interstitial carbon near the 4H-SiC(1-100)/SiO2 interface, 1.1 Å into the amorphous SiO2 from interface 1, bonded to 1 C + 1 O at charge +2, bonded to 1 O + 2 Si at charge -2
functional: HISS
remark: one site in one model; the same calculation in HSE06 missed its lab check
position of the +1/0 charge transition level relative to the valence-band maximum of 4H-SiC: 1.88 eV